With r²SCAN on r²SCAN+rVV10 geometries, we obtain for one N2 molecule in amorphous Al2SiO5 (at one cell's bottleneck, in a ring of 3 Al, 3 Si and 6 O atoms, centred 1.95 Å from the nearest atom of the undisturbed glass, closest contact N to O 2.25 Å) (remark: not checked against measurements; a learned potential made the glass; bonds of the glass change; counted from a lower form of the glass; the top is approximate, as no saddle converged) a barrier to diffusion (highest point of the easiest path through the glass, relative to the lowest site) of 2.37 eV. Calculations on one N2 molecule in a-SiCN:H with 21 at.% H (modeled as Si46N32C26H28) with r²SCAN on r²SCAN+rVV10 geometries (remark: not checked against measurements; the glass is a bond-switching model; for the intact gas, which may also react with the glass; may be too low, as a cell with no path isn't counted; in some cells the gas only turns or shifts at the saddle, or the gas is partly an ion, which semilocal DFT favours, or counted from a lower form of the glass, or the top is approximate, as no saddle converged) yield a barrier to diffusion (highest point of the easiest path through the glass, relative to the lowest site, median over 4 cells) of 2.07 eV. With PBE0-D3(BJ) on r²SCAN+rVV10 geometries, we obtain for one Kr atom in amorphous SiBCN network in which 8% of the atoms are hydrogen (simulation cell Si28B24N54C8H10) (bottleneck in one cell, ring of 8 Si + 3 B + 11 N, center 1.94 Å from the closest atom of the pristine glass, closest contact d(Kr–H) = 2.37 Å) (remark: not checked against measurements; the glass is a bond-switching model; counted from a lower form of the glass) a barrier to diffusion (highest point of the easiest path through the glass, relative to the lowest site) of 2.32 eV. With r²SCAN on r²SCAN+rVV10 geometries, we obtain for one NO molecule in amorphous-phase Si4O5N2 (remark: not checked against measurements; a learned potential made the glass; the search can miss sites where the gas takes an electron or reacts; in some cells a structure isn't fully relaxed) a barrier to diffusion (highest point of the easiest path through the glass, relative to the lowest site, median over 5 cells) of 1.66 eV.